Computed values

Task: estimate the the study of a defect (r²SCAN+rVV10, against HSE06's band edges) result for phosphorus incorporated on the sulfur sublattice in rhombohedral YRbS₂ (R3̄m).
Answer: classical carrier capture barrier ΔE_b 0.81 eV, acceptor-related emission peak energy 1.35 eV and defect formation enthalpy at mid-gap E_F under the growth conditions most favourable to the defect 1.34 eV

Task: estimate the r²SCAN+rVV10 result for orthorhombic AlZn₂O₂N (Cmc2₁).
Answer: average volume per atom 11.2 Å³ per atom

Q: What does r2SCAN give for the (303̄1) hexagonal Ga₂Pt₃La surface (P6/mmm)?
A: The surface energy is 1.31 J/m^2.

Q: What does PBEsol give for the (110) tetragonal Ta₂HfN surface (P4/nmm)?
A: The work function φ is 4.06 eV.

Q: What does r2SCAN give for orthorhombic Ni₃Sc₂Ge₅ (Ibam)?
A: The average formation energy E_f for a vacancy set is 0.32 eV.

Task: estimate the r2SCAN result for tetragonal Zr₃SiO₈ (I4̄2m).
Answer: density ρ 5.53 g cm⁻³, E_hull (compound itself excluded from the hull) 47 meV per atom and cohesive energy 7.24 eV per atom

Task: estimate the r2SCAN result for triclinic LaCaSrSbO₆ (P1̄).
Answer: ΔE_f -2.84 eV per atom

Task: estimate the r²SCAN+rVV10 result for CaAl2O4 (P21/m).
Answer: modulus of elasticity in shear 102 GPa and Young modulus 256 GPa

Q: What does r²SCAN+rVV10 give for tetragonal In₂CdSiAs₄ (I4̄)?
A: The compression modulus is 65 GPa.

Q: What does r2SCAN give for the (010) surface of Cu3TaSe2S2 (Cmm2)?
A: The surface energy is 0.64 J/m^2.

Q: What does r²SCAN+U give for monoclinic Fe₆ZnPbCa₈Si₁₆O₄₈ (C2)?
A: The modulus of elasticity in shear is 51 GPa and the Young modulus is 132 GPa.

Task: estimate the r2SCAN result for the (112) tetragonal PbPd₅P surface (P4/mmm).
Answer: surface energy 1.09 J/m^2

Task: estimate the r²SCAN+rVV10 result for the (101) tetragonal SmTl₉Te₆ surface (I4/m).
Answer: surface energy 0.32 J/m^2

Q: What does r2SCAN give for tetragonal ordered Mg₀.₂Zn₀.₈S (I4̄)?
A: The average volume per atom is 20.2 Å³ per atom.

Task: estimate the r²SCAN, against HSE06's band edges result for iron incorporated on the germanium sublattice in tetragonal In₂ZnGeN₄ (I4̄2m).
Answer: donor ionisation energy (E_C − E_D) 0.52 eV, defect acceptor level above the valence band edge 1.41 eV and ionisation energy of the defect's deepest level with respect to the closer band edge 0.70 eV

Q: What does r2SCAN give for a neutral tungsten vacancy in monoclinic W₂ErKO₈ (C2/c) (tungsten-rich environment)?
A: The formation enthalpy is 13.55 eV.